crystal	symmetry	case	method	remark	ionization potential (IP) [eV]
K2Sn2O3	I213	(100) surface, ending in O over Sn4O2, from the bulk band edges	DFT-r2SCAN	The ionisation energy lies outside the usual range, so it may be wrong	3.38
Sm<sub>2</sub>O<sub>2</sub>Se	P-3m1	(10-10) face, outermost layer a half layer of Se, subsurface SmO, from the bulk band edges	DFT-HSE06	4f levels left out	6.05
cesium tungsten chloride CsWCl<sub>6</sub>	C2/c	(10-1) face, outermost layer Cl, subsurface Cl and Cl, from the bulk band edges	DFT-HSE06	-	6.57
barium nickel vanadium oxide BaNi<sub>2</sub>V<sub>2</sub>O<sub>8</sub>	R-3	(01-12) face, outermost layer O, subsurface Ni, from the bulk band edges	r²SCAN+U	-	6.85
Mg<sub>3</sub>BN<sub>3</sub>	P4/mmm	(211) face, outermost layer a half layer of Mg, subsurface Mg and N, from the bulk band edges	DFT-r2SCAN	-	3.33
barium nickel sulfide BaNi<sub>2</sub>S<sub>4</sub>	P2<sub>1</sub>/m	(010) face, outermost layer a half layer of NiS<sub>2</sub>, subsurface BaNiS<sub>2</sub>, from the bulk band edges	DFT-HSE06	-	5.99
copper titanium oxide CuTi<sub>2</sub>O<sub>5</sub>	C2/c	(510) face, outermost layer 2 O (out of Ti<sub>2</sub>O<sub>4</sub>), subsurface O, Ti<sub>2</sub>O (out of Ti<sub>2</sub>O<sub>4</sub>) and Ti<sub>2</sub>O<sub>4</sub>, from the bulk band edges	DFT-HSE06	-	8.06
barium nickel fluoride Ba<sub>2</sub>NiF<sub>6</sub>	I4/mmm	(001) face, outermost layer F, subsurface Ba, from the bulk band edges	DFT-HSE06	-	7.37
zinc beryllium telluride ZnBeTe<sub>2</sub>	I-42d	(101) face, outermost layer a half layer of Te, subsurface Zn, from the bulk band edges	r²SCAN+rVV10	-	5.89
lanthanum tin sulfide La<sub>2</sub>SnS<sub>5</sub>	Pbam	(010) face, outermost layer a half layer of SnS, subsurface S, from the bulk band edges	DFT-r2SCAN	-	5.16
kosmochlor (NaCrSi<sub>2</sub>O<sub>6</sub>)	-	(100) face, outermost layer a half layer of NaCr, subsurface O, from the bulk band edges	r²SCAN+U	-	4.25
zinc indium vanadium fluoride ZnInVF<sub>6</sub>	C2	(001) face, outermost layer a half layer of In, subsurface 3 F, from the bulk band edges	r²SCAN+U	-	5.77
lithium strontium ruthenium oxide LiSr<sub>3</sub>RuO<sub>6</sub>	R-3c	(11-20) face, outermost layer 2 Sr, subsurface 2 O, from the bulk band edges	DFT-HSE06	-	4.14
magnesium mercury selenide MgHgSe<sub>2</sub>	P3m1	(10-10) face, outermost layer HgSe, subsurface MgSe, from the bulk band edges	r²SCAN+rVV10	-	6.00
SrVO3	P21/m	(001) surface, ending in O over Sr, from the bulk band edges	DFT-HSE06	-	4.69
strontium silver gold oxide Sr<sub>2</sub>AgAuO<sub>4</sub>	C2/m	(010) face, outermost layer AgAuO<sub>2</sub>, subsurface O, from the bulk band edges	DFT-HSE06	-	6.57